Crystal & Case & Method & Remark & Harmonic wavenumber (intensity-weighted mean) [cm-1] \\
\hline
SiO2(101) (α-cristobalite, 4.9 single silanols/nm²) & band of the Si-O stretch of OH bonded to Hf and Si (mixed with the torsion of OH bonded to Si; 2 modes per cell) at the reacting site before the step Hf-O-H* + AlMe3 → Hf-O-AlMe2* + CH4 (earlier: HfCl4 binds at O-H and loses Cl as HCl, then H2O replaces the grafted group's Cl with OH, releasing HCl (three times)), cell area 1.6 nm² & DFT (PBEsol) & such values missed their lab check in r2SCAN+rVV10 & 845 \\